Calculated properties

1. WS2, sheet: Stillinger-Weber (force field) Γ-point frequency of the computational cell's topmost phonon branch 486.4 cm^-1
2. GaGdO3 in C2/m, #12: SevenNet-0 (machine-learned potential) V/N 14.1 Å3/atom
3. Ti2NbVGe8 in C222: SevenNet-l3i5 (machine-learned potential) enthalpy of formation -0.34 eV atom⁻¹
4. (0 0 1) TiZrO4 surface in I41/a, #88, 5.2 Å film: DFT (PBEsol) surface formation energy 1.01 J m⁻²
5. (1 0 0) NiPdGe2 surface in Pmn21, #31, 3.5 Å film: DFT (PBEsol) surface formation energy 1.29 J m⁻²
6. Ni2SrAs2 in I4/mmm, #139: SevenNet-l3i5 (machine-learned potential) V/N 18.0 Å3/atom
7. Mo4S5Se3 in P3m1, #156, neutral antisite Se on the Mo sublattice (Se_Mo) (site 4 of 4), 36-atom cell: PBE+D3(BJ) average outward displacement of the defect's nearest neighbors 0.130 Å, displacement d_max of the most displaced host atom 0.207 Å
8. Al4Sr in I4/mmm, #139, Ba-for-Sr substitution (Ba_Sr), 1 in 5: AM05 density of electronic states g(E) within roughly 0.4 eV on either side of the Fermi level 0.300 states/eV per atom
9. Pb5Se3Te2 in C2/m, (100) surface, 12.7 Å film: PET-OMAD-S (machine-learned potential) surface formation energy 0.40 J m⁻²
10. Ti2N2FBr in Pmm2, #25: PBE+D3(BJ) enthalpy of formation -1.84 eV atom⁻¹
11. β′-ZnAu: r2SCAN meta-GGA density of electronic states g(E) within roughly 0.4 eV on either side of the Fermi level 0.224 states/eV per atom
12. AlLu4LiSe8 in F-43m, #216, neutral Se-site vacancy (V_Se) (next to 1 Al), 28-atom cell: PBE0@PBE theoretical maximum gap around the Fermi energy 2.060 eV, theoretical energy gap between occupied and unoccupied states 2.060 eV